Within r2SCAN-D4//ωB97X-D3(BJ), the gas-phase dissociation PHCl → PCl + H (remark: not checked against measurements) is found to have a dissociation energy at 0 K of 2.98 eV.
Within B2GP-PLYP-D3(BJ)//ωB97X-D3(BJ), RuH(CO)2 → RuH(CO) + CO (gas phase) (remark: not checked against measurements) is found to have a dissociation energy at 0 K of 1.71 eV.
the gas-phase dissociation MoO2(NMe2) → MoO2 + NMe2 was studied in ωB97M-V//ωB97X-D3(BJ) (remark: not checked against measurements), where its dissociation energy at 0 K equals 3.82 eV.
Within ωB97M-V//ωB97X-D3(BJ), the gas-phase dissociation SiMeF2 → SiMeF + F (remark: not checked against measurements) is found to have a dissociation energy at 0 K of 5.02 eV.
Within ωB97M-V//ωB97X-D3(BJ), the gas-phase dissociation PhNO2 → Ph + NO2 (parent molecule: nitrobenzene) (remark: not checked against measurements) is found to have a dissociation energy at 0 K of 3.17 eV.
the gas-phase dissociation SiMe3(nPr) → SiMe3 + nPr was studied in PBE0-D3(BJ)//ωB97X-D3(BJ) (remark: not checked against measurements), where its dissociation energy at 0 K equals 3.61 eV.
Within CCSD(T)//ωB97X-D3(BJ), gas-phase GaF3 fragmenting into GaF2 and atomic fluorine (remark: not checked against measurements) is found to have a dissociation energy at 0 K of 5.25 eV.
the gas-phase dissociation GaCl(NH2)2 → GaCl(NH2) + NH2 was studied in B2GP-PLYP-D3(BJ)//ωB97X-D3(BJ) (remark: not checked against measurements), where its dissociation energy at 0 K equals 3.76 eV.
the gas-phase dissociation NiF(acac) → NiF + acac (acac: acetylacetonato) was studied in ωB97M-V//ωB97X-D3(BJ) (remark: not checked against measurements), where its dissociation energy at 0 K equals 4.19 eV.
gas-phase ReO3(NH2) fragmenting into ReO2(NH2) and atomic oxygen was studied in PBE0-D3(BJ)//ωB97X-D3(BJ) (remark: not checked against measurements), where its dissociation energy at 0 K equals 5.84 eV.
Within r2SCAN-D4//ωB97X-D3(BJ), gas-phase SnBr3 fragmenting into SnBr2 and atomic bromine (remark: not checked against measurements) is found to have a dissociation energy at 0 K of 1.64 eV.
Within PBE0-D3(BJ)//ωB97X-D3(BJ), the gas-phase dissociation ZnMe2(PH3) → ZnMe2 + PH3 (remark: not checked against measurements) is found to have a dissociation energy at 0 K of 0.09 eV.
Within PBE0-D3(BJ)//ωB97X-D3(BJ), the gas-phase dissociation MoCpH(CO) → MoCp(CO) + H (remark: not checked against measurements; a ground state's spin is unsure) is found to have a dissociation energy at 0 K of 2.59 eV.
Within r2SCAN-D4//ωB97X-D3(BJ), the gas-phase dissociation AlMe(NMe2) → AlMe + NMe2 (remark: not checked against measurements) is found to have a dissociation energy at 0 K of 2.50 eV.
Within r2SCAN-D4//ωB97X-D3(BJ), the gas-phase dissociation SeH(OEt) → Se(OEt) + H (remark: not checked against measurements) is found to have a dissociation energy at 0 K of 2.89 eV.
Within B2GP-PLYP-D3(BJ)//ωB97X-D3(BJ), the LiF + LiF fragmentation channel of gas-phase (LiF)2 (remark: not checked against measurements) is found to have a dissociation energy at 0 K of 2.62 eV.
Within PBE0-D3(BJ)//ωB97X-D3(BJ), the gas-phase dissociation IrCp(CO) → Ir(CO) + Cp (remark: not checked against measurements; a ground state's spin is unsure) is found to have a dissociation energy at 0 K of 3.21 eV.
Within PBE0-D3(BJ)//ωB97X-D3(BJ), the gas-phase dissociation CoMe(CO)3 → CoMe(CO)2 + CO (remark: not checked against measurements; the double hybrid and the other functionals disagree; a ground state's spin is unsure) is found to have a dissociation energy at 0 K of 1.06 eV.
the gas-phase dissociation GeH2(NMe2) → GeH2 + NMe2 was studied in B2GP-PLYP-D3(BJ)//ωB97X-D3(BJ) (remark: not checked against measurements), where its dissociation energy at 0 K equals 2.19 eV.
gas-phase TiOCl2 fragmenting into TiOCl and atomic chlorine was studied in r2SCAN-D4//ωB97X-D3(BJ) (remark: not checked against measurements), where its dissociation energy at 0 K equals 4.77 eV.
Within PBE0-D3(BJ)//ωB97X-D3(BJ), the gas-phase dissociation ZnCl2(py) → ZnCl2 + pyridine (py: pyridine) (remark: not checked against measurements) is found to have a dissociation energy at 0 K of 1.11 eV.
the gas-phase dissociation InMe(NH2) → In(NH2) + CH3 was studied in r2SCAN-D4//ωB97X-D3(BJ) (remark: not checked against measurements), where its dissociation energy at 0 K equals 0.76 eV.
Within ωB97M-V//ωB97X-D3(BJ), the gas-phase dissociation SiMe3(OMe) → SiMe3 + OCH3 (remark: not checked against measurements) is found to have a dissociation energy at 0 K of 5.07 eV.
gas-phase CaF2 fragmenting into CaF and atomic fluorine was studied in CCSD(T)//ωB97X-D3(BJ) (remark: not checked against measurements), where its dissociation energy at 0 K equals 6.07 eV.
Ru(O2CH)2 → Ru(O2CH) + O2CH (gas phase) was studied in PBE0-D3(BJ)//ωB97X-D3(BJ) (remark: not checked against measurements), where its dissociation energy at 0 K equals 4.38 eV.
Within CCSD(T)//ωB97X-D3(BJ), the gas-phase dissociation PhEt → Ph + C2H5 (parent molecule: ethylbenzene) (remark: not checked against measurements) is found to have a dissociation energy at 0 K of 4.35 eV.
gas-phase MoHF4 fragmenting into MoF4 and atomic hydrogen was studied in ωB97M-V//ωB97X-D3(BJ) (remark: not checked against measurements), where its dissociation energy at 0 K equals 1.74 eV.
Within PBE0-D3(BJ)//ωB97X-D3(BJ), the gas-phase dissociation HfF4(py) → HfF4 + pyridine (py: pyridine) (remark: not checked against measurements) is found to have a dissociation energy at 0 K of 1.07 eV.
Within B2GP-PLYP-D3(BJ)//ωB97X-D3(BJ), the gas-phase dissociation Ga(allyl)Me2 → GaMe2 + allyl (remark: not checked against measurements) is found to have a dissociation energy at 0 K of 2.59 eV.
Within ωB97M-V//ωB97X-D3(BJ), the reaction Mn(CO)(g) → Mn(g) + CO(g) (remark: not checked against measurements) is found to have a dissociation energy at 0 K of 0.00 eV.
Within ωB97M-V//ωB97X-D3(BJ), gas-phase NiOF fragmenting into NiO and atomic fluorine (remark: not checked against measurements; the double hybrid and the other functionals disagree) is found to have a dissociation energy at 0 K of 4.51 eV.
Within B2GP-PLYP-D3(BJ)//ωB97X-D3(BJ), the gas-phase dissociation nOctSH → CH3CH2CH2CH2CH2CH2CH2CH2S + H (parent molecule: 1-octanethiol) (remark: not checked against measurements) is found to have a dissociation energy at 0 K of 3.55 eV.